Calculated properties

Fe₂EuSi₂ (I4/mmm, #139) by DFT-PBEsol (remark: doubtful) => lattice constant a 3.925 Å, lattice constant c 9.766 Å
tellurium(VI) oxide (C2/m, #12), 2D sheet, 2-layer-thick film by HSE06+D3 => calculated smallest direct gap 4.650 eV, hole mass (harmonic mean over directions) 4.593 m_e